Calculations on I4/mmm SrGa4(101) on Pnma LaInO3(001) with r²SCAN+rVV10 yield a minimum interfacial distance of 1.90 Å and an interfacial dipole energy of -1.05 eV.
With r²SCAN+rVV10, we obtain for the Pb(111)–Mo₅Si₃(101) (W5Si3 type) interface an interface separation energy of 1.80 J/m^2, an effective work of adhesion min(W_sep, 2γ_metal) of 0.93 J/m^2, an angle of contact of 0 ° and an interfacial separation of 2.01 Å.
With r²SCAN with HSE06 band edges, we obtain for GaZr/HfO₂ (remark: a learned potential made the glass; doubtful) a hole barrier height of 4.256 eV.
Calculations on P-3m1 Ag2BaS2(0001) on F-43m SiC(110) with r²SCAN+rVV10 with HSE06 band edges yield a VBM of the film relative to the substrate of 0.54 eV and a CBM of the film relative to the substrate of 0.31 eV.
Calculations on SnO₂/Ge with r2SCAN meta-GGA (remark: a learned potential made the glass; this method failed its lab check) yield a density of the insulating layer of 6.070 g/cc and an ε_inf (insulator) of 4.115.
With r2SCAN meta-GGA, we obtain for a Cr₃Ge/InAs(110) Schottky contact an interfacial energy σ of 1.47 J/m^2.
With r²SCAN+rVV10, we obtain for rhombohedral Bi(011̄2) on top of monoclinic ZrO₂(111̄) a minimum interfacial distance of 2.53 Å and an interfacial dipole energy of 0.03 eV.
Calculations on orthorhombic Bi₂GeO₅(100) on top of tetragonal Cu₂CdSnS₄(001) with r²SCAN+rVV10 yield a work of separation per unit area of 0.55 J/m^2, a minimum interfacial distance of 2.15 Å and an interfacial dipole energy of -0.17 eV.